isolated neutral Fe–Ga atom pair, zero of energy at infinitely separated atoms, lowest electronic state obtained; scalar-relativistic r2SCAN (remark: not checked against measurements); interaction energy (0.6 Å apart): 677.4 eV; interaction energy (0.7 Å apart): 399.6 eV; interaction energy (0.8 Å apart): 244.9 eV; interaction energy (0.9 Å apart): 150.0 eV; interaction energy (1 Å apart): 92.25 eV; interaction energy (1.1 Å apart): 57.54 eV
clean Si(001) 2×1, reaction SiH3CH3(g) → SiH2CH3* + H* (dissociative adsorption) at neighbouring atoms of two dimers in one row (bare Si and bare Si), 2.36 nm² supercell; RPBE//r2SCAN+rVV10 (remark: r2SCAN+rVV10 missed its lab check on barriers; a state with two lone dangling bonds may have a lower, spin-polarized form); activation barrier (from the adsorbed state): 0.34 eV; transition-state energy (relative to the separated reactants): 0.41 eV; reverse barrier: 1.78 eV; overall barrier (largest rise from any state to a later one): 0.41 eV
interstitial H in non-crystalline In-Zn oxide of metal ratio In:Zn = 2:1, total charge -1, r(H–Zn) = 1.64 Å, r(H–In) = 2.00 Å, r(H···O) = 2.62 Å to the nearest O; r2SCAN meta-GGA (remark: a learned potential made the glass; this method's wavenumbers just missed their lab check); highest harmonic wavenumber of H: 1567 cm-1; Bader charge of H: -0.46 e
the aqueous oxidation of the Si-Si bond of SiH2(OH)-SiH2SiH3 (a cluster model of silicon) by HO2⁻, 3 further explicit waters, etchant at 1 mol/L, multistep oxidation; ωB97M-V/C-PCM//B3LYP-D4 (remark: this method missed its lab check); Gibbs energy barrier at 25 °C (largest rise from the reactants or any minimum reached first): 23.9 kJ/mol; log10 of the Eyring rate per bond in s⁻¹ (25 °C, 1 mol/L of etchant): 8.6
the gas-phase dissociative ionization e⁻ + CH3CHF2 → CH3CF2⁺ + H + 2 e⁻, parent molecule: 1,1-difluoroethane; r2SCAN-D4//ωB97X-D3(BJ); thermochemical threshold energy at 0 K: 11.81 eV
N-for-O substitution in amorphous Ga-Zn oxide with 1 Ga to every 2 Zn, EF at CBM, vs. ½N₂ and ½O₂, original O-site coordination: 1 Ga (1.92 Å) + 3 Zn (1.96, 1.99, 2.09 Å); HSE06 hybrid DFT (remark: a learned potential made the glass; not checked against measurements, and a related check on crystals missed; one site in one model); formation energy (charge +1): 5.83 eV; formation energy (charge -1): 3.04 eV
gas-phase reaction CrCp(CO)2(NO) → Cr(CO)2(NO) + Cp; a collision-limit estimate on r2SCAN-D4//PBE0-D3(BJ) (remark: not checked against measurements; the functionals disagree widely); log10 of an upper bound on the high-pressure rate constant in s⁻¹ (200 °C): -29.2; log10 of an upper bound on the high-pressure rate constant in s⁻¹ (300 °C): -20.1; log10 of an upper bound on the high-pressure rate constant in s⁻¹ (400 °C): -13.8
dissociation of an isolated HfI₂ molecule into HfI and I⁻ upon capture of a free electron; PBE0-D3(BJ)//ωB97X-D3(BJ) (remark: not checked against measurements); thermochemical threshold energy at 0 K: 0.90 eV
the aqueous cleavage of the Al-Sb bond of Al(OH)2(H2O)-SbH2 (a cluster model of AlSb) by HCl, 3 further explicit waters, etchant at 1 mol/L, its parts already together, an alternative to the lowest path found, direct path with no adduct; ωB97M-V/C-PCM//B3LYP-D4 (remark: this method missed its lab check; the metal has fewer neighbors than in many solids, so may react far more easily than its film; the metal may hold too few waters; ωB97M-V's barriers on metals are below measured ones); Gibbs energy barrier at 25 °C (largest rise from the reactants or any minimum reached first): 69.7 kJ/mol
Ca3Ni7B2 (R-3m), r2SCAN structure; PBEsol + Boltzmann transport with a constant mean free path (remark: not checked against measurements); transverse orbital magnetoresistance Δρ/ρ (averaged over three axes, with field times mean free path at 100 T nm): 3.9 %; transverse orbital magnetoresistance Δρ/ρ (averaged over three axes, with field times mean free path at 1000 T nm): 110 %; longitudinal orbital magnetoresistance Δρ/ρ (averaged over three axes, with field times mean free path at 100 T nm): 2.1 %; longitudinal orbital magnetoresistance Δρ/ρ (averaged over three axes, with field times mean free path at 1000 T nm): 36 %
fluorinated monoclinic HfO2(-111), with 18.3 F per nm², N atom (bonded to 2 C and Si, and to Hf of the surface) of intact adsorbed SiMe3(NMe2), coverage 0.76 per nm²; HSE06 ΔSCF on r2SCAN+rVV10 geometries (remark: not checked against measurements; the surface is metastable, as it has a lower form; a bond of the surface opens); core-level N 1s binding-energy shift (relative to N bonded to 2 C and Si in gaseous SiMe3(NMe2)): 3.01 eV
dissociation of an isolated TeO₂Br₂ molecule into TeOBr₂ and O⁻ upon capture of a free electron; CCSD(T)//ωB97X-D3(BJ) (remark: not checked against measurements); thermochemical threshold energy at 0 K: 0.79 eV
an isolated pair of neutral Cl and Rh atoms, lowest electronic state found, spin-unrestricted; scalar-relativistic PBE0 (remark: unlike r2SCAN's); net number of unpaired spins (0.35 Å apart): 0.00
clean (0001) surface of ruthenium, reaction Ru(tmm)(CO)3 → Ru(tmm)(CO)2* + CO* (Ru(tmm)(CO)3 = tricarbonyl(trimethylenemethane)ruthenium) at a full inhibitor layer of ethanol (bound by EtOH → C2H5O* + ½ H2; 5.7 per nm²), surface cell area 1.57 nm²; r2SCAN+rVV10 (remark: the inhibitors move aside, over an unknown barrier); reacting Ru-C distance at the transition state (shorter of two): 1.95 Å; reacting Ru-C distance at the transition state (longer of two): 2.90 Å; reacting Ru-Ru distance at the transition state: 2.87 Å
product complex for MoOF₄ + Si(NH₂)₃ → MoOF₃ + SiF(NH₂)₃ in the gas phase, doublet; second reactant: a molecular model of a K centre, which is a threefold Si with an unpaired electron; surface modeled: silicon nitride; r2SCAN-D4//ωB97X-D3(BJ) (remark: not checked against measurements); enthalpy at 298 K relative to the separated reactants: -364.3 kJ/mol
B-Ta2O5 (C2/c), interstitial Mo; HSE06 hybrid DFT (remark: a lower state may be missing; less sure for a partly filled d or f shell; an unsure finite-size correction; the host's gap is unsure; this method missed its lab check); transition level above valence band (+6/+5): 1.82 eV; transition level below conduction band (+6/+5): 2.94 eV
ionization equilibrium [CuF₃(H₂O)]⁻ ⇌ H⁺ + [CuF₃(OH)]²⁻ in water; r2SCAN-D4/SMD//B3LYP-D4 with no outer waters and a literature proton hydration energy (remark: the same calculation in ωB97M-V/SMD missed its lab check; the method's mean absolute error on like measurements is 4.0 log units); pKa at 25 °C: 13.5
InAs (F-43m), Sn on In's site at the intrinsic stacking fault on (111), charge +1, relative to its site in the bulk on the polar fault's lower-energy side; r2SCAN (VASP) (remark: not checked against measurements; uncertain by about 0.005 eV from the potential step across the fault); site energy (0.4 Å from the fault's middle towards the cation face, in hexagonal stacking): 0.016 eV; site energy (3.1 Å from the fault's middle towards the anion face, in hexagonal stacking): 0.031 eV; site energy (4.0 Å from the fault's middle towards the cation face, in cubic stacking): 0.002 eV; site energy (11.1 Å from the fault's middle towards the cation face, in cubic stacking): 0.000 eV
reaction P₂H₄(g) + e⁻ → PH₂PH⁺(g) + H(g) + 2e⁻, parent molecule: diphosphane; ωB97M-V//ωB97X-D3(BJ) (remark: not checked against measurements); thermochemical threshold energy at 0 K: 11.24 eV
Si-terminated tetragonal WSi₂(112) with S substituted for one first-layer Si atom, off-site relaxation of S; BEEF-vdW on rescaled rev-vdW-DF2 geometries (remark: the same calculation in rev-vdW-DF2 missed its lab check on pure metals); substitution energy (S taken from gaseous H2S minus H2, Si returned to solid Si): -0.57 eV; segregation energy (from the like site 4.4 Å deep, negative if this site is favored): -1.84 eV
amorphous Al2O3 with 7.2 OH per nm², reaction MoCl5 → MoCl4* + Cl* (with one of the surface's O pulled off it and onto the Mo in the product's settled form, so that the unit has no bond to the surface), 1.11 nm² cell; optB88-vdW//r2SCAN+rVV10 (remark: not checked against measurements; one patch of a glass that a learned potential made; other bonds change too; the slab has a lower form); reaction energy (from the separated reactants to the adsorbed products, with the surface annealed): -2.84 eV
gaseous AuCl(PH3), name: chloro(phosphine)gold; binary-encounter-Bethe (BEB) theory on Hartree-Fock orbitals with an ωB97M-V threshold (remark: not checked against measurements; Hartree-Fock's electronic state may differ from DFT's); total electron-impact ionization cross section at 10 eV: 0.123 Å²; total electron-impact ionization cross section at 12 eV: 0.899 Å²; total electron-impact ionization cross section at 15 eV: 2.57 Å²; total electron-impact ionization cross section at 20 eV: 5.64 Å²; total electron-impact ionization cross section at 30 eV: 9.81 Å²; total electron-impact ionization cross section at 50 eV: 13.0 Å²
amorphous InGaZnO4 (cooled at 270 K/ps), O atom (bonded to 3 In and 1 Ga; 3.85 Å from the defect) at an O vacancy holding two H (charge +2; as one H on metal and a hydroxyl; the missing O was bonded to 1 In, 1 Ga and 2 Zn; nearest metals Ga at 1.8 Å, In at 2.1 Å, Zn at 2.4 Å, Zn at 2.5 Å and In at 3.5 Å); HSE06 on r2SCAN geometries (remark: such values missed their lab check; a learned potential made the glass); quadrupole coupling C_Q of ¹⁷O: -2.51 MHz
Ge (Fd-3m), Ni interstitial at the (111) CTB, charge state 0; PBEsol on rescaled r2SCAN geometries (VASP) (remark: not checked against measurements); segregation energy (on the lowest site in the fault, negative if bound): -0.165 eV